Crystal, System, Theory, Remark, Thermochemical onset at 0 K [eV]
the gas-phase dissociative ionization e⁻ + SrMe2 → SrMe + CH3⁺ + 2 e⁻, -, ωB97M-V//ωB97X-D3(BJ), not checked against measurements, 11.84
gas-phase dissociative ionization e⁻ + Si(NMe2)2(OH) → Si(NMe2)(OH) + NMe2⁺ + 2 e⁻, -, r2SCAN-D4//ωB97X-D3(BJ), "not checked against measurements; a ground state's spin is unsure; the ion is taken intact, though it has a lower isomer", 10.51
reaction AsHF(g) + e⁻ → AsH(g) + F⁻(g), -, r2SCAN-D4//ωB97X-D3(BJ), not checked against measurements, 0.95
gas-phase EI fragmentation AlH2F + e⁻ → [AlHF]⁺ + H + 2e⁻, -, ωB97M-V//ωB97X-D3(BJ), not checked against measurements, 11.26
the gas-phase dissociative electron attachment e⁻ + HfCl2(OEt) → HfCl(OEt) + Cl⁻, -, PBE0-D3(BJ)//ωB97X-D3(BJ), not checked against measurements; the spin-orbit correction may lower a closed shell slightly too much, 1.75
electron-impact fragmentation of TiH2Cl2 gas into a rearranged TiH2Cl⁺ cation and the atomic anion Cl⁻, -, CCSD(T)//ωB97X-D3(BJ), not checked against measurements; some of this molecule's thresholds have a large triples correction, 8.55
gas-phase dissociative ionization e⁻ + GaH3(NCMe) → GaH2(NCMe)⁺ + H + 2 e⁻, NCMe: acetonitrile, r2SCAN-D4//ωB97X-D3(BJ), not checked against measurements, 8.81
gas-phase dissociative ionization e⁻ + GeCl3(OEt) → GeCl2(OEt)⁺ + Cl + 2 e⁻, -, B2GP-PLYP-D3(BJ)//ωB97X-D3(BJ), not checked against measurements, 11.71
reaction Bi(SH)3(g) + e⁻ → Bi(SH)2⁺(g) + SH⁻(g) + e⁻, -, B2GP-PLYP-D3(BJ)//ωB97X-D3(BJ), not checked against measurements, 7.36
fragmentation of a free AgH molecule into atomic silver and the H⁻ anion upon electron capture, -, ωB97M-V//ωB97X-D3(BJ), not checked against measurements, 1.61
gas-phase EI fragmentation OsOCl + e⁻ → [OsCl]⁺ + O + 2e⁻, -, B2GP-PLYP-D3(BJ)//ωB97X-D3(BJ), not checked against measurements, 14.86
the gas-phase dissociative electron attachment e⁻ + As(SiH3)3 → As(SiH3)2⁻ + SiH3, -, CCSD(T)//ωB97X-D3(BJ), not checked against measurements, 0.63